{"compound": "a free-standing (001) film of 6 cation layers cut from monoclinic (P21/c) HfO2", "system": "2×1 cell, bare, doped with 2 In for Hf and 1 O vacancy per 53 Å² cell, dopants in the second cation layer", "method": "PBEsol on r2SCAN+rVV10 geometries", "remark": "not checked against measurements", "E_sol(In) per In, bixbyite In2O3 absorbed, monoclinic HfO2 expelled [eV per In]": 0.876, "ΔE_vac(doped) − ΔE_vac(undoped) with ΔE_vac taken as dopant-side face minus far face [eV]": 0.34}
{"compound": "a free-standing (100) film of 6 cation layers cut from β (C2/m) Ga2O3", "system": "indexed on a 12.2 × 3.0 × 5.8 Å cell, 2×1 cell, bare, doped with 1 In for Ga per 35 Å² cell, dopants in the middle layers", "method": "LDA on r2SCAN+rVV10 geometries", "remark": "not checked against measurements", "solution energy (taking up bixbyite In2O3 and giving off β-Ga2O3) [eV per In]": 0.320, "vacuum-level step change abs(ΔE_vac(doped) − ΔE_vac(undoped)) [eV]": 0.13}
{"compound": "7-cation-layer free-standing (0001) slab of hexagonal wurtzite GaN (P63mc)", "system": "p(2×2), +P face capped with 3 OH⁻ and −P face with 3 H⁺, 1 In on Ga sites per 35 Å², dopants in the top cation layer of the +P face", "method": "r2SCAN+rVV10", "remark": "not checked against measurements", "solution energy (taking up wurtzite InN and giving off wurtzite GaN) [eV per In]": -0.849}
{"compound": "freestanding rutile-type TiO2 (P42/mnm) nanosheet with (110) faces and a thickness of 6 cation layers", "system": "2×1 in-plane supercell, bare slab, 2 In replacing Ti plus 1 O vacancy in a 38 Å² cell, dopants in the film's middle layers", "method": "r2SCAN+rVV10", "remark": "not checked against measurements", "solution energy (taking up bixbyite In2O3 and giving off rutile TiO2) [eV per In]": 1.401, "vacuum-level step change abs(ΔE_vac(doped) − ΔE_vac(undoped)) [eV]": 0.23}